{"formula": "β-Si3N4(0001) surface with 6.0 NH2 and 6.0 NH groups per nm²", "case": "C atom (bonded to 3 H and O; one of 4 alike) of intact adsorbed Hf(OMe)4, areal coverage of 0.67 per square nanometer", "xc": "PBEsol ΔSCF on r²SCAN+rVV10 geometries", "remark": "its lab check passed, but had no case like this", "C 1s XPS peak position on a binding-energy scale zeroed at the adsorbate-free surface's vacuum level and calibrated with one measured line [eV]": 290.35}
{"formula": "aqueous oxidation of the Si-Si bond of SiH2(OH)-SiH2CH3 (a cluster model of carbon-doped silicon) by H2O2", "case": "3 extra explicit H2O, [etchant] = 1 M, multistep oxidation pathway", "xc": "DLPNO-CCSD(T)/CBS//B3LYP-D4 plus ωB97M-V/SMD solvation", "remark": "this method missed its lab check", "overall free-energy barrier ΔG‡ (25 °C, largest climb from the reactants or any earlier minimum) [kJ mol⁻¹]": 114.8, "decadic logarithm of the Eyring–Polanyi rate per bond in s⁻¹ at 25 °C with etchant at 1 mol dm⁻³": -7.3}
{"formula": "*WCl5 + *Zn → *WCl4 + *ZnCl on W(110)", "xc": "rev-vdW-DF2", "remark": "this method missed its lab check; only an estimate, as no saddle converged", "activation barrier with respect to the separately adsorbed reactants [eV]": 0.03}
{"formula": "non-polar orthorhombic (Pbcn) HfO2 with La on 6.25% of the cation sites, Sc on 6.25% of the cation sites and compensating vacancies on 3.12% of the O sites", "case": "stress-free, one quasi-random Hf28La2Sc2O62 cell", "xc": "DFT (PBEsol)", "remark": "not checked against measurements", "calculated band gap (counting any defect levels) [eV]": 3.57}
{"formula": "w-Al0.741Sc0.130Y0.130N with a 180° domain wall on (10-10)", "case": "IDB* (zigzag) domain wall, one random supercell of 216 sites, no configurational averaging", "xc": "HSE06 on r²SCAN+rVV10 geometries", "remark": "not checked against measurements", "domain wall formation energy per unit area [mJ/m²]": 146, "mean domain-wall motion barrier (rigid planar wall, one step) [mJ/m²]": 383}
{"formula": "the reaction Cu(hfac)(vtms)* → Cu(CF3C(O)CC(CF3)O)(vtms)* + H* on Al-terminated θ-CuAl2(001) precovered with 5.5 CH3 per nm²", "case": "1.83 nm² cell, hfac: hexafluoroacetylacetonate, vtms: vinyltrimethylsilane, SiC5H12", "xc": "harmonic transition-state theory on rev-vdW-DF2", "remark": "this method missed its lab check on clean surfaces' barriers; the surface itself rearranges; the layer rearranges into a higher form than its reference, and a lower one may exist; it may split as it lands; may be too fast, as any rise to the separated fragments isn't counted", "log10 of the forward rate constant in s⁻¹ at 200 °C": -6.8, "log10 of the forward rate constant in s⁻¹ at 300 °C": -3.2, "log10 of the forward rate constant in s⁻¹ at 400 °C": -0.7}
{"formula": "one Li adatom on free-standing monolayer 1T-PtSe2 with one Pt vacancy", "case": "adsorption site on approach from below", "xc": "r²SCAN+rVV10", "remark": "this method missed its lab check", "z − z_mid, with z_mid the mid-plane of the sheet [Å]": -1.82}
{"formula": "Mo(CO)/MoSi2(10-11) (hexagonal phase, Si termination)", "xc": "rev-vdW-DF2", "d(Mo_ads–Si_surf), shortest [Å]": 2.42, "shortest Mo_ads–Mo_surf distance [Å]": 2.66, "Mo–C bond distance in the adsorbate [Å]": 2.04, "C–O bond distance in the adsorbate [Å]": 1.16}
{"formula": "isolated neutral Pd–Sn diatomic system", "case": "classical trajectories on the repulsive branch of the lowest potential curve found, at the stated c.m. energy", "xc": "scalar-relativistic Hartree-Fock", "remark": "not checked against measurements", "momentum transfer cross-section σmt at a collision energy of 100 eV [Å²]": 5.38, "momentum transfer cross-section σmt at a collision energy of 300 eV [Å²]": 3.49, "momentum transfer cross-section σmt at a collision energy of 1000 eV [Å²]": 1.95, "momentum transfer cross-section σmt at a collision energy of 3000 eV [Å²]": 1.07}
{"formula": "amorphous SiO2 with 4.1 OH per nm²", "case": "band of the C-C stretch of CH bonded to two C (mixed with the bend of CH bonded to two C; the highest in wavenumber of 4 such; 2 modes per cell) at the reacting site after the step O-H* + SiPh(OMe)3 → O-SiPh(OMe)2* + MeOH, 1.5 nm² cell", "xc": "rev-vdW-DF2", "remark": "such values missed their lab check in r2SCAN+rVV10; one small patch, and a learned potential made the glass; the product may have lower forms", "intensity-weighted mean harmonic frequency [1/cm]": 1582}
{"formula": "a-In–Ga–Zn–O with cation ratio In:Ga:Zn = 2:2:1", "case": "Ga atom (bonded to 4 O; 3.58 Å from the defect) at interstitial H (charge +1; as a hydroxyl; nearest metals Ga at 2.4 Å, In at 2.5 Å, Ga at 2.5 Å, Zn at 2.6 Å and Ga at 2.9 Å)", "xc": "r2SCAN meta-GGA", "remark": "not checked against measurements; a learned potential made the glass; without the cell's charged background, about 0.2 eV higher per unit of positive charge; with the core hole its sign may differ", "initial-state ΔBE(Ga 1s) vs. the Ga mean in the defect-free film [eV]": 0.33, "initial-state Ga 1s core-level binding energy shift relative to the same atom in the defect-free structure [eV]": 0.20}
{"formula": "Al0.67Sc0.33N (wurtzite), Ca content 4.17% and Si content 4.17% of cation sites", "case": "zero pressure, one Al28Sc16Si2Ca2N48 SQS", "xc": "r²SCAN+rVV10", "remark": "this method missed its lab check", "kt² [%]": 19.2}
{"formula": "AlN (wurtzite), Sr content 12.5% and Zr content 12.5% of cation sites", "case": "zero pressure, one Al36Sr6Zr6N48 SQS, single-domain state", "xc": "HSE06 hybrid DFT", "remark": "not checked against measurements", "piezoelectric stress coefficient e33 [C m⁻²]": 1.37, "piezoelectric stress coefficient e31 [C m⁻²]": -0.60, "piezoelectric stress coefficient e15 [C m⁻²]": -0.33, "effective piezoelectric stress coefficient e31,f of a clamped film [C m⁻²]": -1.17}
{"formula": "OH-terminated a-WO3 (4.1 OH/nm²) as a model for tungsten native oxide", "case": "reaction O-H* + MoOCl4 → O-MoOCl3* + HCl, in-plane cell area 1.46 nm², pressure of the gas 10 Pa", "xc": "transition-state theory on r²SCAN+rVV10", "remark": "this method missed its lab check on sticking probabilities; a lower path may exist; one patch of a glass that a learned potential made; the saddle may be that of another motion", "lg(r_net / s⁻¹) per site, competing pathways excluded, T = 150 °C": 1.0, "lg(r_net / s⁻¹) per site, competing pathways excluded, T = 250 °C": 0.8, "lg(r_net / s⁻¹) per site, competing pathways excluded, T = 350 °C": 0.7, "lg(r_net / s⁻¹) per site, competing pathways excluded, T = 450 °C": 0.6}
{"formula": "a-In–Ga–Zn–O with cation ratio In:Ga:Zn = 2:1:1", "case": "Zn atom (bonded to 5 O at 2.00 to 2.21 Å), defect-free, melt-quenched sample 6", "xc": "LAK on r²SCAN geometries", "remark": "such values missed their lab check; a learned potential made the glass; the sign means little, as η is near 1", "QCC C_Q for Zn-67 [MHz]": -17.4}
{"formula": "4H-SiC(0001) with 1 ML of OH (one atop each surface Si)", "case": "reaction O-H* + MoOCl4 → O-MoCl4(OH)*, surface cell area 0.98 nm²", "xc": "HSE06-D3(BJ)//r²SCAN+rVV10", "remark": "r2SCAN+rVV10 missed its lab check on barriers; a lower path may exist; on the hexagonally stacked one of this polytype's two terraces", "ETS relative to the separated reactants [eV]": 0.75}
{"formula": "clean Ru(0001)", "case": "surface Ru atom (bonded to H and 9 Ru, and to C of the adsorbate; 0.1 Å above the adsorbate-free surface's top heavy atom; one of 2 alike) beside the adsorbed product of the step Ru(EtCp)2 → C14H17Ru* + H* (Ru(EtCp)2 dissociates at a C-H bond of an ethyl's CH3), areal coverage of 0.99 per square nanometer", "xc": "RPBE ΔSCF on r²SCAN+rVV10 geometries", "remark": "its lab check passed, but had no case like this; the product may have lower forms", "BE(Ru 3d5/2) relative to the Fermi edge with single-line experimental calibration [eV]": 279.81, "Ru 3d5/2 binding energy shift relative to the substrate peak [eV]": -0.18}
{"formula": "reaction 1/2 [RhCl3]2(g) + SiH3CH3(g) → Rh(s) + SiCl3CH3(g) + 3/2 H2(g)", "xc": "RPBE//rev-vdW-DF2", "remark": "this method missed its lab check, putting depositions too far uphill", "reaction energy without zero-point or thermal corrections [eV]": -3.88, "free energy change of the reaction at 200 °C, 1 bar of each gas [eV]": -4.29, "free energy change of the reaction at 300 °C, 1 bar of each gas [eV]": -4.36, "free energy change of the reaction at 400 °C, 1 bar of each gas [eV]": -4.44}
{"formula": "loss of I⁻ from IrI2 on gas-phase electron attachment to leave neutral IrI", "xc": "PBE0-D3(BJ)//ωB97X-D3(BJ)", "remark": "not checked against measurements", "thermodynamic threshold energy at 0 K [eV]": -0.08}
{"formula": "Rh2CaP2", "sg": "I4/mmm", "case": "cell and coordinates from the r²SCAN meta-GGA", "xc": "r²SCAN with spin–orbit coupling", "vF (Fermi-surface average) [×10⁵ m/s]": 3.62}
{"formula": "Co", "sg": "P63/mmc", "case": "free-standing 1.78 nm thick (0001) film, 9 atomic layers", "xc": "r²SCAN on rescaled PBEsol geometries", "remark": "this method missed its lab check on elements' work functions", "work function [eV]": 4.94}
{"formula": "a free-standing (101) film of 3 cation layers cut from tetragonal (P42/nmc) HfO2", "case": "indexed on a 3.6 × 3.6 × 5.2 Å cell, in-plane lattice relaxed, with areas as cut, bare", "xc": "r²SCAN+rVV10", "remark": "not checked against measurements", "parent bulk phase energy with the monoclinic (P21/c) bulk set to zero [meV per cation]": 127.8}
{"formula": "4H-SiC (P63mc) at a substitutional Al doping level of 7.6×10²⁰/cm³ (1.56% of C lattice sites)", "case": "charge-neutral periodic doping, hexagonal site bonded to 4 silicon atoms, cell fixed to the undoped r2SCAN lattice, dopant site symmetry 3m, no spin-orbit interaction", "xc": "HSE06 on r²SCAN geometries", "remark": "not checked against measurements; another form is close in energy, and other methods may prefer it", "total moment μ_tot per dopant [Bohr magnetons]": 1, "local magnetic moment of Al [Bohr magnetons]": 0.14, "magnetic moment on the atoms neighboring Al [Bohr magnetons]": 0.21}
{"formula": "wurtzite AlN", "sg": "P63mc", "case": "C on N's site next to a vacancy of N, charge +1, spin 1/2, about Cs symmetry, nucleus: Al with 3 N at 1.90 to 1.92 Å and 1 C at 1.99 Å, 5.98 Å from the atom with the most spin", "xc": "HSE06 hybrid DFT", "remark": "the isotropic part lacks core polarization", "smallest-magnitude principal component of A(²⁷Al) [MHz]": 24.8, "²⁷Al principal hyperfine constant Aii (middle in magnitude) [MHz]": 24.9, "largest-magnitude principal value of the ²⁷Al hyperfine tensor [MHz]": 36.2}